First-principles data

R-diniobium pentoxide, -1% biaxial strain parallel to (010) by GGA-PBEsol => theoretical E_g (direct) 2.783 eV [experiment: unstrained Nb2O5 (orthorhombic, Pbam): band gap = 3.5 eV]
zinc telluride (space group P6422), at 4 GPa by HSE06 => theoretical E_g (direct) 1.668 eV, reciprocal of the direction-averaged inverse hole effective mass 0.295 m0 [experiment: ZnTe (cubic, F-43m) at ambient pressure: band gap = 2.25 eV (300 K); ZnTe (zincblende, F-43m) at ambient pressure: hole mass = 0.65 m_e]